First-principles data

compound, symmetry, system, functional, remark, result
LiCoFeO₃, C2, -, r2SCAN-L, -, largest single-site spin moment (m_max) 3.844 μB
H₂Mn₂O₃, P3̄m1, in the unit cell of H₂Zn₂O₃, r2SCAN+rVV10, -, largest single-site spin moment (m_max) 4.527 μB
ordered Hf₀.₅Ti₀.₅Pd₂, P4₂/mmc, -, PET-OMat-S (machine-learned potential), -, Hill-averaged shear modulus G_H 39.92 GPa; Hill Young's modulus E_H 110.4 GPa; highest Γ-point phonon frequency of the simulation cell 253.2 cm^-1; total-energy difference E − E(ordered Cmmm) -7.154 meV atom⁻¹; ν_VRH 0.383
dry ice (carbon dioxide), -, pressure: 1.5 GPa, TASK, doubtful, average electron effective mass 6.41 mₑ